Simulation summary

| compound | functional | nearest-neighbor Rh distance at the saddle point of the minimum-barrier hop [Å] | adatom height at the transition state of the easiest hop, relative to the clean surface's outermost atom [Å] | Bader charge at the saddle point of the lowest-barrier hop [e] | adatom spin moment magnitude (Hirshfeld) at the lowest-barrier hopping saddle point [μ_B] |
|---|---|---|---|---|---|
| lone N ad-atom on Rh(111) | GGA-PBEsol | 1.81 | 1.26 | -0.62 | 0.00 |